Crystal; System; Theory; Remark; Result
thermal ALD of NiAl on Al/Ni-terminated NiAl(110) from Ni(CH2CHCH2)Cp, then AlH3(N(CH3)3); doses: 10 Pa for 2 s then 100 Pa for 10 s, with 5 s purges; a mean-field microkinetic model on r2SCAN+rVV10//rev-vdW-DF2 (worse than guessing on published processes); "this model missed its lab check; the model has no sink for the precursor's carbon, so any that stays limits growth; the cycles deposit an excess of the co-reactant's metal, with solid C favoured; the co-reactant alone keeps depositing its own metal"; "net number of Al atoms deposited per unit area per cycle at 100 °C 1.0 atoms/nm²; net number of Ni atoms deposited per unit area per cycle at 100 °C 0.00 atoms/nm²; net number of Al atoms deposited per unit area per cycle at 200 °C 510 atoms/nm²; net number of Ni atoms deposited per unit area per cycle at 200 °C 0.00 atoms/nm²; net number of Al atoms deposited per unit area per cycle at 300 °C 95000 atoms/nm²; net number of Ni atoms deposited per unit area per cycle at 300 °C 0.033 atoms/nm²"
thermally activated atomic layer deposition of Al3Ta on the Al termination of Al3Ta(110) by alternating exposure to Ta[N(CH3)2]5 and then Al(C2H5)3; doses: 10 Pa for 2 s then 100 Pa for 10 s, with 5 s purges; a mean-field microkinetic model on RPBE//rev-vdW-DF2 (worse than guessing on published processes); "this model missed its lab check; the model has no sink for the precursor's carbon, so any that stays limits growth; the cycles deposit an excess of the co-reactant's metal; the co-reactant alone keeps depositing its own metal"; "net number of Al atoms deposited per unit area per cycle at 300 °C 5.8 atoms/nm²; net number of Ta atoms deposited per unit area per cycle at 300 °C 0.00 atoms/nm²; net number of Al atoms deposited per unit area per cycle at 400 °C 8.9 atoms/nm²; net number of Ta atoms deposited per unit area per cycle at 400 °C 0.00 atoms/nm²"
thermal ALD of RuAl on Al-terminated RuAl(100) from RuCp2, then AlH3(N(CH3)3); doses: 10 Pa for 2 s then 100 Pa for 10 s, with 5 s purges; a mean-field microkinetic model on r2SCAN+rVV10//rev-vdW-DF2 (worse than guessing on published processes); "this model missed its lab check; the model has no sink for the precursor's carbon, so any that stays limits growth; the cycles deposit an excess of the co-reactant's metal; the co-reactant alone keeps depositing its own metal"; "net number of Al atoms deposited per unit area per cycle at 300 °C 20 atoms/nm²; net number of Ru atoms deposited per unit area per cycle at 300 °C 0.035 atoms/nm²; net number of Al atoms deposited per unit area per cycle at 400 °C 1600 atoms/nm²; net number of Ru atoms deposited per unit area per cycle at 400 °C 0.12 atoms/nm²"
thermal ALD of Al3Ti on Al-terminated Al3Ti(110) from Ti(CH3)2Cp2, then AlI3, then H2; doses: 10 Pa for 2 s then 100 Pa for 10 s then 100 Pa for 10 s, with 5 s purges; a mean-field microkinetic model on optB88-vdW//rev-vdW-DF2 (worse than guessing on published processes); "this model missed its lab check; the model has no sink for the precursor's carbon, so any that stays limits growth; no growth of Al3Ti, with solid TiC favoured; that may be false, as this functional puts deposition too far uphill; not yet steady"; "net number of Al atoms deposited per unit area per cycle at 200 °C -0.027 atoms/nm²; net number of Ti atoms deposited per unit area per cycle at 200 °C -0.0090 atoms/nm²"
thermal ALD of RhAl on Al/Rh-terminated RhAl(110) from RhF6, then Al(CH3)3, then H2; doses: 10 Pa for 2 s then 100 Pa for 10 s then 100 Pa for 10 s, with 5 s purges; a mean-field microkinetic model on RPBE//rev-vdW-DF2 (worse than guessing on published processes); "this model missed its lab check; saturation is unsure, as dense layers rebuild the surface; self-limited growth; the amount may depend on the film's assumed reach"; "net number of Al atoms deposited per unit area per cycle at 400 °C 1.8 atoms/nm²; net number of Rh atoms deposited per unit area per cycle at 400 °C 2.4 atoms/nm²"
thermal ALD of Al3Sc on Al/Sc-terminated Al3Sc(111) using Sc(acac)3 followed by Al(CH3)3; doses: 10 Pa for 2 s then 100 Pa for 10 s, with 5 s purges, acac: acetylacetonate; a mean-field microkinetic model on RPBE//rev-vdW-DF2 (worse than guessing on published processes); "this model missed its lab check; the model has no sink for the precursor's carbon, so any that stays limits growth; no growth of Al3Sc, with solid C favoured; that may be false, as this functional puts deposition too far uphill; the co-reactant alone keeps depositing its own metal; not yet steady"; "net number of Al atoms deposited per unit area per cycle at 300 °C 0.69 atoms/nm²; net number of Sc atoms deposited per unit area per cycle at 300 °C 0.00 atoms/nm²"
thermal ALD of CuAl2 on Al-terminated θ-CuAl2(001) from Cu(acac)2, then AlCl3, then H2; doses: 10 Pa for 2 s then 100 Pa for 10 s then 100 Pa for 10 s, with 5 s purges, acac: acetylacetonate; a mean-field microkinetic model on r2SCAN+rVV10//rev-vdW-DF2 (worse than guessing on published processes); "this model missed its lab check; the precursor already loosens a ligand as it lands; the model has no sink for the precursor's carbon, so any that stays limits growth; saturation is unsure, as dense layers rebuild the surface; no growth of CuAl2, with solid Al2O3 favoured; that may be false, as this functional puts deposition too far uphill"; "net number of Al atoms deposited per unit area per cycle at 200 °C 0.00 atoms/nm²; net number of Cu atoms deposited per unit area per cycle at 200 °C 0.00 atoms/nm²; net number of Al atoms deposited per unit area per cycle at 300 °C 0.00 atoms/nm²; net number of Cu atoms deposited per unit area per cycle at 300 °C 0.00 atoms/nm²; net number of Al atoms deposited per unit area per cycle at 400 °C 0.00 atoms/nm²; net number of Cu atoms deposited per unit area per cycle at 400 °C 0.00 atoms/nm²"
Co(acac)2/purge/AlCl3/purge/H2/purge sequence for thermal ALD of CoAl on Al/Co-terminated CoAl(110); doses: 10 Pa for 2 s then 100 Pa for 10 s then 100 Pa for 10 s, with 5 s purges, acac: acetylacetonate; a mean-field microkinetic model on r2SCAN+rVV10//rev-vdW-DF2 (worse than guessing on published processes); "this model missed its lab check; the model has no sink for the precursor's carbon, so any that stays limits growth; the precursor may be bound too weakly, as this method favours another spin; the slab's lower magnetic state isn't used; no growth of CoAl, with solid Al2O3 favoured; that may be false, as this functional puts deposition too far uphill; not yet steady"; "net number of Al atoms deposited per unit area per cycle at 400 °C 0.00 atoms/nm²; net number of Co atoms deposited per unit area per cycle at 400 °C 0.017 atoms/nm²"
plasma-free thermal ALD of IrAl with Ir(acac)(CO)2, AlI3 and H2 dosed in that order onto the (110) face of IrAl terminated by both aluminum and iridium; doses: 10 Pa for 2 s then 100 Pa for 10 s then 100 Pa for 10 s, with 5 s purges, acac: acetylacetonate; a mean-field microkinetic model on optB88-vdW//rev-vdW-DF2 (worse than guessing on published processes); "this model missed its lab check; growth from the precursor alone may be false; the model has no sink for the precursor's carbon, so any that stays limits growth; self-limited growth, with solid Al2O3 favoured"; "net number of Al atoms deposited per unit area per cycle at 200 °C 0.82 atoms/nm²; net number of Ir atoms deposited per unit area per cycle at 200 °C 0.82 atoms/nm²; net number of Al atoms deposited per unit area per cycle at 300 °C 1.4 atoms/nm²; net number of Ir atoms deposited per unit area per cycle at 300 °C 1.4 atoms/nm²; net number of Al atoms deposited per unit area per cycle at 400 °C 0.83 atoms/nm²; net number of Ir atoms deposited per unit area per cycle at 400 °C 0.83 atoms/nm²"
thermal TiAl ALD on the Al-terminated (110) face of γ-TiAl with Ti(C6H6)2 as the first reactant, AlI3 as the second and H2 as the third; doses: 10 Pa for 2 s then 100 Pa for 10 s then 100 Pa for 10 s, with 5 s purges; a mean-field microkinetic model on rev-vdW-DF2 (worse than guessing on published processes); "this model missed its lab check; the model has no sink for the precursor's carbon, so any that stays limits growth; saturation is unsure, as dense layers rebuild the surface; etching, with solid TiC favoured; that may be false, as this functional puts deposition too far uphill"; "net number of Al atoms deposited per unit area per cycle at 300 °C -0.78 atoms/nm²; net number of Ti atoms deposited per unit area per cycle at 300 °C -0.78 atoms/nm²"